Fe3Sn, (0001)-oriented slab, thickness of about 8 Å, with substitution of the outermost Sn by Ge
functional: PW91
density of states within about 0.2 eV of the Fermi level: 0.708 states/eV per atom
spin polarisation near the Fermi level: -22.77 %
largest spin moment on one atom: 2.429 μB

Cu2TeSe in P-6m2, hexagonal, (11-20) face, 6.1 Å slab
functional: DFT-PBE
density of states within about 0.2 eV of the Fermi level: 0.592 states/eV per atom